First-principles data

Formula; Space group; Case; Method; Remark; Result
orthorhombic InScMgS4; Imma, No. 74; selenium at the sulfur position (next to 1 In, 2 Mg and 1 Sc), 1 out of 16; GW (G0W0@HSE06); -; "theoretical largest spacing between adjacent energy levels near the Fermi level 1.987 eV; theoretical energy gap between occupied and unoccupied states 1.987 eV"
orthorhombic MgHOF; Pnma, No. 62; chlorine at the oxygen position, 1 out of 8; DFT-PBEsol; -; energy of substitution 6.19 eV
(11-20)-oriented trigonal ordered Cd0.25Hg0.5Zn0.25S surface; P3m1, No. 156; 4.0 Å slab; DFT-r2SCAN; -; surface energy per unit area 0.25 J m⁻²
orthorhombic Sc4As2PS; Imma, No. 74; -; DFT-HSE06; -; density of states within about 0.4 eV of the Fermi energy 0.207 states/eV per atom
(110)-oriented tetragonal HfY2N3 surface; I4/mmm, No. 139; 9.5 Å slab; MS1; doubtful: it includes the strain energy of another functional's geometry; surface energy per unit area 1.00 J m⁻²
monoclinic ordered Ta0.2Nb0.8N; Cm, No. 8; oxygen at the nitrogen position (site 4 of 5), 10% O doping; optB88-vdW; -; density of states within about 0.4 eV of the Fermi energy 0.162 states/eV per atom
monoclinic PaCs2F7; C2/c, No. 15; neutral lithium interstitial, 40-site supercell; DFT-r2SCAN; -; "net spin magnetisation per cell 1 μB; largest atomic spin magnetic moment 0.441 μB"
rhombohedral AlZn2PdY4; R-3m, No. 166; -; PET-OMat-S (machine-learned potential); -; E_f -0.52 eV atom⁻¹
tetragonal Zn2AgMg5; I4/mcm, No. 140; cadmium at the zinc position, 25% Cd doping; DFT-r2SCAN; -; "average of the 9 shortest interatomic distances from the doping site 2.861 angstrom; relative variation of the volume per atom 2.332 %"
Pt2Co2SiGe; P4mm; -; mBEEF; -; "density of states within about 0.4 eV of the Fermi energy 0.491 states/eV per atom; near-E_F spin polarization -63.71 %; largest atomic spin magnetic moment 1.024 μB"
tetragonal Ir4FeY2P3; P-4m2, No. 115; nickel at the iron position, 1 out of 4; DFT-r2SCAN; -; "length of lattice vector a 4.035 angstrom; c 9.834 angstrom; average of the 4 shortest interatomic distances from the doping site 2.377 angstrom; relative variation of the volume per atom -0.214 %"
triclinic Mo13W2; P-1, No. 2; neutral missing molybdenum atom (site 6 of 7), 30-site supercell; HSE03; -; density of states within about 0.4 eV of the Fermi energy 0.519 states/eV per atom
ZrTiCoPd; -; (110) film, about 8 Å thick (on the ordered crystal's own axes), with Ni for the outermost Co; DFT-HSE06; -; work function Φ 3.79 eV
CaMgIn; I4/mmm; Cd substituting for Mg, 1 in 10; DFT-r2SCAN; -; "length of lattice vector a 4.622 angstrom; c 15.83 angstrom; average of the 8 shortest interatomic distances from the doping site 3.118 angstrom; relative variation of the volume per atom -0.433 %"
monoclinic Sn3Ti2S6Se4; C2/m, No. 12; two-dimensional (2D) nanosheet, 2-layer-thick film; HSE03; -; work function Φ 6.15 eV
Ga5Al3As6Sb2; Pm; neutral Al-on-Sb antisite (next to 1 Al and 3 Ga), 32-atom cell, from the pure elements; r²SCAN+D3(BJ); doubtful: it includes the strain energy of another functional's geometry; E_form 2.03 eV